Simulation summary

cubic potassium tin sulfide (K4SnS4) (P-43m) (-1.5% biaxial strain parallel to (001)) was studied in PBE, where its calculated band gap equals 1.8 eV.
PbSi2CGe2 (P3m1) was studied in PET-MAD-S 1.6 (machine-learned potential), where its incompressibility equals 79 GPa.
Within PET-OMat-S (machine-learned potential), hexagonal molybdenum iron germanide (MoFeGe) (P-62m) (remark: not the ground state; without LO-TO splitting) is found to have a top zone-centre optical mode of 325 1/cm.
tetragonal chromium manganese zinc carbide (Cr3Mn3Zn2C2) (P4mm) was studied in PBE, where its calculated band gap equals 0.0 eV.